DFT results

a-InGaZnO4 (cooling rate 270 K/ps), In atom (bonded to 5 O; to 6 O without the defect; 3.46 Å from the defect) at an O vacancy holding two H (charge +2; as one H on metal and a hydroxyl; the missing O was bonded to 2 In and 1 Ga; nearest metals Ga at 1.8 Å, In at 2.4 Å, Zn at 2.9 Å, In at 3.0 Å and In at 3.7 Å); HSE06 on r2SCAN geometries (remark: such values missed their lab check, which had only other elements; a learned potential made the glass); ¹¹⁵In nuclear quadrupole coupling constant (C_Q): 218 MHz